DFT results

Fe3Pt2Pd (space group P4/mmm), parallel spin alignment
functional: MS-PBEl
total magnetic moment per atom: 1.70 μB/atom

MnCoIn (space group I4mm)
functional: r²SCAN
total magnetic moment per atom: 1.72 μB/atom

Co2Pt2NiAl (space group C2/m)
functional: MS-B86bl
remark: doubtful: the cells may be in different spin or electronic states, so their differences needn't come from the stated change
total magnetic moment per atom: 0.66 μB/atom

Fe2YO (space group Imma)
functional: HSE06
total magnetic moment per atom: 0.03 μB/atom

Gd2Ni8SiGe (space group Immm)
functional: GGA-PBEsol
total magnetic moment per atom: 1.18 μB/atom

Mg4NiRhCo2Sb4 (space group I222)
functional: HISS
total magnetic moment per atom: 0.30 μB/atom

vanadium tribromide (space group C2/m)
functional: rVV10
total magnetic moment per atom: 0.50 μB/atom

La2FeScSe6 (space group Fm-3m)
functional: GGA-PBEsol
remark: doubtful
total magnetic moment per atom: 0.09 μB/atom

vanadium(II) selenide (space group P63/mmc), (10-10) biaxial strain, ε_∥ = +2.4%, ε_⊥ = 0
functional: v2-sregTM
remark: not the ground state
total magnetic moment per atom: 1.48 μB/atom

KIn2TiCl6 (space group R3), -3% uniaxial strain along [1-100]
functional: r²SCAN
total magnetic moment per atom: 0.10 μB/atom

Mn2Al2Si (space group P-3m1)
functional: r²SCAN+SOC
total magnetic moment per atom: 0.96 μB/atom

MgCdCo2Ni2In2 (space group P-4m2)
functional: GGA-PBEsol
total magnetic moment per atom: 0.12 μB/atom

FeNi7 (space group P-6m2)
functional: HSE06
total magnetic moment per atom: 1.05 μB/atom

lead ferrotantalate (space group P4/mmm)
functional: WC
remark: not the ground state
total magnetic moment per atom: 0.40 μB/atom

Cr3Co (space group Pm-3n)
functional: r²SCAN
total magnetic moment per atom: 0.65 μB/atom

Ba2CuFeO3S (space group P4/nmm), (100) biaxial strain, ε = -3.6%
functional: LAK
total magnetic moment per atom: 0.62 μB/atom